DFT results

formula	symmetry	theory	result
EuCu5In	#166	r²SCAN	EFG V_zz (In) -3.66 ×10²¹ V/m²; electric field gradient asymmetry η at the indium nucleus 0.07; magnitude of the In quadrupole coupling constant 68.4 MHz; highest ν_NQR(In) 11.4 MHz
NaY2OsO6	#14	r²SCAN	EFG V_zz (Na) -0.87 ×10²¹ V/m²; electric field gradient asymmetry η at the sodium nucleus 0.66; magnitude of the Na quadrupole coupling constant 2.19 MHz; highest ν_NQR(Na) 1.17 MHz; EFG V_zz (Y) -10.0 ×10²¹ V/m²; electric field gradient asymmetry η at the yttrium nucleus 0.89
CuPO3	#57	r2SCAN+rVV10	EFG V_zz (Cu) -7.34 ×10²¹ V/m²; electric field gradient asymmetry η at the copper nucleus 0.26; magnitude of the Cu quadrupole coupling constant 39.0 MHz; highest ν_NQR(Cu) 19.7 MHz; EFG V_zz (P) -6.78 ×10²¹ V/m²; electric field gradient asymmetry η at the phosphorus nucleus 0.16
Ca2AgTaO6	#11	r²SCAN	EFG V_zz (Ag) -7.81 ×10²¹ V/m²; electric field gradient asymmetry η at the silver nucleus 0.42; EFG V_zz (Ta) -30.8 ×10²¹ V/m²; electric field gradient asymmetry η at the tantalum nucleus 0.75; magnitude of the Ta quadrupole coupling constant 2359 MHz; highest ν_NQR(Ta) 475 MHz
Rh6Ga2B	#225	r²SCAN	EFG V_zz (Rh) -5.06 ×10²¹ V/m²; electric field gradient asymmetry η at the rhodium nucleus 0.00; EFG V_zz (Ga) 0.00 ×10²¹ V/m²; EFG V_zz (B) 0.00 ×10²¹ V/m²
SrPd8Cu4	I4/mmm	r²SCAN	EFG V_zz (Cu) 2.06 ×10²¹ V/m²; electric field gradient asymmetry η at the copper nucleus 0.29; magnitude of the Cu quadrupole coupling constant 10.9 MHz; highest ν_NQR(Cu) 5.55 MHz
Ti4MnRh5	P4/mmm	r²SCAN	EFG V_zz (Mn) 0.52 ×10²¹ V/m²; electric field gradient asymmetry η at the manganese nucleus 0.00; magnitude of the Mn quadrupole coupling constant 4.17 MHz; highest ν_NQR(Mn) 1.25 MHz
LiScP2O7	#4	r²SCAN	EFG V_zz (Li) 0.154 ×10²¹ V/m²; electric field gradient asymmetry η at the lithium nucleus 0.64; magnitude of the Li quadrupole coupling constant 0.148 MHz; highest ν_NQR(Li) 0.079 MHz; EFG V_zz (Sc) 1.32 ×10²¹ V/m²; electric field gradient asymmetry η at the scandium nucleus 0.92
BaSeO4	#88	r²SCAN	EFG V_zz (Ba) -2.66 ×10²¹ V/m²; electric field gradient asymmetry η at the barium nucleus 0.00; magnitude of the Ba quadrupole coupling constant 15.2 MHz; highest ν_NQR(Ba) 7.60 MHz; EFG V_zz (Se) 0.53 ×10²¹ V/m²; electric field gradient asymmetry η at the selenium nucleus 0.00
Ba2CuAl	R3m	r2SCAN+rVV10	EFG V_zz (Cu) 5.56 ×10²¹ V/m²; electric field gradient asymmetry η at the copper nucleus 0.00; magnitude of the Cu quadrupole coupling constant 29.6 MHz; highest ν_NQR(Cu) 14.8 MHz; EFG V_zz (Al) 0.95 ×10²¹ V/m²; electric field gradient asymmetry η at the aluminum nucleus 0.00
Sc12RuAl3	#123	r²SCAN	EFG V_zz (Ru) 7.95 ×10²¹ V/m²; electric field gradient asymmetry η at the ruthenium nucleus 0.00; magnitude of the Ru quadrupole coupling constant 88.5 MHz; highest ν_NQR(Ru) 26.5 MHz
Hf3NiBe2Al3	P-62m	r²SCAN	EFG V_zz (Al) -0.58 ×10²¹ V/m²; electric field gradient asymmetry η at the aluminum nucleus 0.79; magnitude of the Al quadrupole coupling constant 2.04 MHz; highest ν_NQR(Al) 0.559 MHz